formula  space group  case  theory  remark  ¹⁷⁷Hf isotropic hyperfine parameter a_iso [MHz]  dipolar ¹⁷⁷Hf hyperfine coupling constant T (A∥ = a_iso + 2T) [MHz]
orthorhombic hafnium oxide (HfO2)  Pca21, no. 29  F_O–C_O complex, charge 0, spin 1/2, on the O site with 3 Hf at a mean 2.10 Å and the O site with 4 Hf at a mean 2.18 Å, about C1 symmetry, nucleus: Hf with 6 O at 2.04 to 2.29 Å and 1 C at 2.23 Å, 2.23 Å from the atom with the most spin  r2SCAN on HSE06 geometries  this charge is never the stable one; the electron may be partly the host's own; the isotropic part lacks core polarization  45.1  6.37
HfZrO4  Pc  Al on Hf's site next to Ti on Hf's site, polar orthorhombic phase, Hf and Zr in alternate (001) planes, charge 0, spin 1/2, about C1 symmetry, nucleus: Hf with 7 O at 2.05 to 2.30 Å, 3.61 Å from the atom with the most spin  r2SCAN on HSE06 geometries  a lower, rearranged state exists; the isotropic part lacks core polarization  -9.00  0.39
diamond (carbon)  -  Hf_C, charge -1, spin 1/2, about D2d symmetry, nucleus: Hf with 12 C at 1.92 to 2.60 Å, part of the defect and with the most spin  DD-PBE0 on HSE06 geometries  hardly checked against measurements for such a metal; the orbital term is left out, and may be large; the isotropic part lacks core polarization  -10.6  -8.92
tetragonal hafnium silicate (HfSiO4)  I41/amd, no. 141  F_O–B_Si complex, charge -1, spin 1/2, about Cs symmetry, nucleus: Hf with 7 O at 2.09 to 2.32 Å and 1 F at 2.18 Å, 3.39 Å from the atom with the most spin  HSE06 hybrid DFT  this charge is never the stable one; the isotropic part lacks core polarization  28.9  1.31
wurtzite AlN  P63mc  Ge on Al's site next to Hf on Al's site, charge +1, spin 1/2, about C1 symmetry, nucleus: Hf with 4 N at 2.02 to 2.08 Å, part of the defect, 2.89 Å from the atom with the most spin  HSE06 hybrid DFT  this charge is never the stable one; the isotropic part lacks core polarization  54.9  18.6
quartz (silica)  P3221, no. 154  P_Si–Hf_Si complex, charge 0, spin 1/2, about C1 symmetry, nucleus: Hf with 5 O at 1.91 to 2.82 Å, part of the defect, 3.17 Å from the atom with the most spin  r2SCAN on HSE06 geometries  this charge is never the stable one; the isotropic part lacks core polarization  3.98  0.22